First-principles data

Crystal; Space group; System; Functional; Remark; Result
wurtzite GaN; P63mc; Ca on Ga's site next to Si on Ga's site, charge +1, spin 1/2, about C1 symmetry; HSE06; -; "integrated spin density summed over all Ca sites 0.04 electrons; integrated spin density summed over all Ga sites -0.02 electrons; integrated spin density summed over all N sites 0.98 electrons; integrated spin density summed over all Si sites 0.00 electrons"
layered hexagonal phase of AlN containing zinc at 8.33% and titanium at 8.33% of the cation sites, constrained to stay flat; -; pinned to the wurtzite polymorph's (0001) surface mesh, biaxial in-plane strain of +2%, cation disorder from a single Al40Zn4Ti4N48 SQS; r2SCAN+rVV10; -; "V per cation 19.32 Å³; lattice constant ratio (c/a) 1.362; mean in-plane stress (tensile positive) -17.4 GPa"
β-Si3N4(0001) surface with 6.0 NH2/nm² and 6.0 NH/nm²; -; "reaction N-SiH3* + N2H4 → N-SiH2(NHNH2)* + H2 (co-reactant's ligand exchange; following N-H* + SiH3(NiPr2) → N-SiH3* + HNiPr2; the grafted Si is bonded to one NH of the surface), simulation cell of area 1.50 nm²"; r2SCAN+rVV10; the saddle covers only a later part of the step; saddle-point imaginary-mode frequency (lower bound) 382 cm-1
interstitial O near the interface of amorphous Al2O3 on amorphous SiO2; -; 3.4 Å into the amorphous Al2O3 from interface 1, bonded to 1 O + 1 Si at charge +1, bonded to 2 Si at charge -2; TASK; "one site in one model; shallow levels aren't counted; includes a wider rearrangement of the stack; the defect moves or rebonds away from this site; its depth differs with its charge"; "preferred charge state for a Fermi level at the valence band top of amorphous Al2O3 1 e; thermodynamically stable charge state for E_F at the a-Al2O3 CBM -2 e"
a (110) superlattice of perovskite SrTiO3 and SrZrO3; -; 2 and 2 cation planes in turn, stress-free, space group Pc, pseudocubic axes a ≤ b, single domain at 0 K and fixed strain; r2SCAN+rVV10 with PBEsol's Born charges and ε∞; "this method missed its lab check; the cell is polar, so this may be a frozen ferroelectric's response; omits the quantum motion that keeps real SrTiO3 non-polar"; "lowest eigenvalue of ε(0) 29.8; middle eigenvalue of the static dielectric tensor 61.0; static dielectric constant κ along the highest-permittivity principal axis 71.6"
yttrium-doped ZrO2, monoclinic P21/c polymorph, 12.5% cation-site substitution, 3.12% of O sites vacant as compensation; -; in-plane cell vectors of the polar phase's (001) plane scaled by -2% biaxial strain, own orientation of lowest energy, one special quasi-random Zr28Y4O62 cell; r2SCAN+rVV10; -; "Z*(Y), mean 3.97 e; Z*(Zr), mean 5.24 e; Z*(O), mean -2.62 e"
clean (-111) surface of HfO2 in the monoclinic phase; -; band of the Mo-O stretch of O bonded to Mo (one mode per cell) at the reacting site after the step MoF6 → MoF5* + F*, simulation cell of 1.3 nm²; PBEsol; "other bonds also changed, which the equation doesn't show; the product may have lower forms"; average length of the stretching bonds 1.660 Å
AlH3(N(CH3)3) adsorbed on Al/Sc-terminated Al3Sc(111) precovered with 5.2 I per nm²; -; 1.16 nm² cell; optB88-vdW//rev-vdW-DF2; "the same calculation in rev-vdW-DF2 missed its lab check on clean surfaces; the layer rearranges into a higher form than its reference, and a lower one may exist"; adsorbate binding energy (negative = attractive) -1.19 eV
excess chlorine atom in a-W2C; -; in one cell, at the highest saddle of the easiest endless path, with nearby atoms W 2.38, W 2.39, W 2.41, W 2.43, C 2.55, C 2.55, C 2.60, W 2.82 Å away, without zero-point energy; RPBE on rescaled r2SCAN geometries; "not checked against measurements; for H in metallic glasses such barriers are mostly above the measured ones; a learned potential made the glass"; E_a for permeation from Cl2(g) per atom 5.14 eV
amorphous In-Ga-Zn-O (In:Ga:Zn = 1:1:2); -; "Ga atom (with a share of the trapped electrons; neighbours O at 1.87, 1.90 and 1.90 Å; nearest metal Zn at 2.42 Å; 1.63 Å from the defect) at an O vacancy with one H 3.4 Å away (charge -1; as H on metal; the missing O was bonded to 1 Ga and 3 Zn; the metals nearest to the vacant site are Zn at 1.5 Å, Ga at 1.6 Å, Zn at 2.8 Å, Zn at 3.3 Å and Zn at 3.4 Å)"; r2SCAN; "a learned potential made the glass; metals trap two of the electrons, and in HSE06 such forms are almost never as stable as charge +1"; change in s-orbital occupation in the atomic sphere relative to the same atom in the defect-free structure 0.10
wurtzite GaN with Mg on 12.5% of the cation sites and W on 4.17% of the cation sites; -; stress-free, one quasi-random Ga40Mg6W2N48 cell, single domain; HSE06; not checked against measurements; "piezoelectric constant e33 0.89 C/m²; piezoelectric constant e31 -0.39 C/m²; piezoelectric constant e15 -0.24 C/m²; piezoelectric stress constant e31,f of a clamped thin film -0.65 C/m²"
amorphous In-Zn-O with In:Zn = 2:1; -; "In atom (neighbours O at 2.01, 2.01, 2.05 and 2.08 Å; nearest metal In at 3.06 Å; 2.52 Å from the defect) at an O vacancy (charge +2; the missing O was bonded to 4 In; nearest metals In at 2.4 Å, In at 2.5 Å, In at 2.5 Å, In at 2.7 Å and Zn at 3.5 Å)"; r2SCAN; "such values missed their lab check, which had only other elements; a learned potential made the glass"; "¹¹⁵In quadrupole coupling C_Q (eQV_zz/h) 257 MHz; EFG tensor asymmetry 0.20"